Simulation summary

At the LAK level, GaBaBO3F2 in P63/m shows a calculated VBM–CBM gap of 6.23 eV.
At the DFT (PBE) level, TiSiO4 in Pnc2 ((001) in-plane biaxial strain of -3%, no out-of-plane cell relaxation) shows a calculated VBM–CBM gap of 2.60 eV.
According to LDA+SOC, ordered TiS1.5Te0.5 in P3m1 ((0001)-plane biaxial strain: +2%) has a calculated VBM–CBM gap of 0.00 eV.
At the DFT (PBEsol) level, GaIn3Cu4O8 in P2/m (+3% [100] uniaxial strain) shows a calculated VBM–CBM gap of 0.36 eV.